First-principles data

HSE06+D3 predicts that Zn4TeS3 (P-43m) has a formation energy of -0.8 eV per atom.
r²SCAN+rVV10 gives Ca2Ti2O5Cl2 (I4/mmm) a formation energy of -3.3 eV per atom.